- CsLu2F7 [Cmmm, no. 65]: r2SCAN electron effective mass 0.53 m₀
- RbAsCl3F [P1]: TASK (remark: doubtful) electron effective mass 5.40 m₀
- BaSrSTe [R3m, no. 160]: optB88-vdW electron effective mass 0.41 m₀
- Zn2BiSbO6 [R-3, no. 148]: HISS electron effective mass 0.37 m₀
- Sr2InSbO6 [C2/m, no. 12]: HSE06 electron effective mass 0.33 m₀
- Au2BrI [P-421m, no. 113]: LDA electron effective mass 0.50 m₀
- Rb3WO3F3 [R3, no. 146]: r2SCAN+D3(BJ) electron effective mass 2.74 m₀
- KAg2PSe4 [I-42m]: PBEsol (remark: doubtful: the gap is so narrow that the bands may be inverted) electron effective mass 0.15 m₀
- Cd6HgTe7 [R3m, no. 160]: r2SCAN electron effective mass 0.07 m₀
- LiLuTe2 [R-3m]: HSE06 electron effective mass 0.36 m₀
- HfSiC2 [P63mc, no. 186]: r2SCAN electron effective mass 0.35 m₀
- NaAgTe [Cmme]: LDA electron effective mass 0.36 m₀
- Sb4O7 [P-1]: r2SCAN-L electron effective mass 0.94 m₀
- SrGa2Se4 [I422]: PBEsol electron effective mass 0.31 m₀
- AlAsO4 [Cmcm]: PBEsol electron effective mass 0.39 m₀
- NaAuH2 [R-3m]: PBEsol electron effective mass 0.23 m₀
- Pb3Cl3I2Br [R3]: r2SCAN+rVV10 electron effective mass 0.44 m₀
- Ge2SnN4 [R3m, no. 160]: r2SCAN electron effective mass 0.16 m₀
- In4Al2As3P3 [P3m1, no. 156]: LDA electron effective mass 0.05 m₀
- CaCdSn2P4 [I-4]: r2SCAN+D3(BJ)-ATM electron effective mass 0.14 m₀
- InGaAlAs3 [C2221]: LDA electron effective mass 0.04 m₀
- K5AuO2Se [P4/mmm]: r2SCAN electron effective mass 0.91 m₀
- Cs2Pt3Te4 [Fmmm]: PBEsol electron effective mass 0.61 m₀
- Ca2MgS3 [P-3m1, no. 164]: r2SCAN electron effective mass 0.45 m₀